{"compound": "ordered Ge₁.₅Si₁.₅N₄", "space_group": "C2, #5", "system": "In dopant on a Ge site (In_Ge) (site 2 of 2), 1/6 substitution", "method": "LDA", "a [Å]": 9.344, "lattice parameter b [Å]": 6.729, "cell parameter along the c axis [Å]": 6.570, "mean dopant–neighbour distance over the 4 closest atoms [Å]": 2.043, "volume change per atom [%]": 3.320}
{"compound": "PdNi", "space_group": "Pmmn, #59", "method": "GGA-PBE", "a [Å]": 2.700, "lattice parameter b [Å]": 3.641, "cell parameter along the c axis [Å]": 5.406, "calculated density [g/cc]": 10.32, "average nearest-neighbor distance [Å]": 2.549, "shortest interatomic contact [Å]": 2.549}
{"compound": "Ga4Se3S", "space_group": "P3m1", "method": "r2SCAN+D3(BJ)", "a [Å]": 3.710, "cell parameter along the c axis [Å]": 31.84}
{"compound": "Na₂Au", "space_group": "I4/mcm, #140", "method": "GGA-PBE", "a [Å]": 7.374, "cell parameter along the c axis [Å]": 5.670, "calculated density [g/cc]": 5.235, "average nearest-neighbor distance [Å]": 2.996, "shortest interatomic contact [Å]": 2.835, "expt.": "a = 7.417, c = 5.522 Å (CuAl2 type)"}
{"compound": "TiVMnCo", "space_group": "P4mm, #99", "method": "GGA-PBEsol", "a [Å]": 2.898, "cell parameter along the c axis [Å]": 5.767, "calculated density [g/cc]": 7.290, "average nearest-neighbor distance [Å]": 2.483, "shortest interatomic contact [Å]": 2.446}
{"compound": "TaW₃Si₈", "space_group": "P4/mmm, #123", "method": "r²SCAN", "a [Å]": 4.561, "cell parameter along the c axis [Å]": 7.891}
{"compound": "Bi₃SbTe₆", "system": "freestanding sheet", "method": "GGA-PBE", "a [Å]": 4.396, "lattice parameter b [Å]": 7.621, "vertical height h between the lowest and highest atoms [Å]": 7.559}
{"compound": "Cu2Se", "space_group": "Cmcm", "method": "r²SCAN", "a [Å]": 4.027, "lattice parameter b [Å]": 7.464, "cell parameter along the c axis [Å]": 7.117}